Simulation summary

BaMgAg2 [R-3m, rhombohedral] by HSE06 hybrid DFT => θD from the mean sound velocity 182.3 K
hafnium germanate [P-421m, tetragonal] by DFT (PBEsol) => θD from the mean sound velocity 563.8 K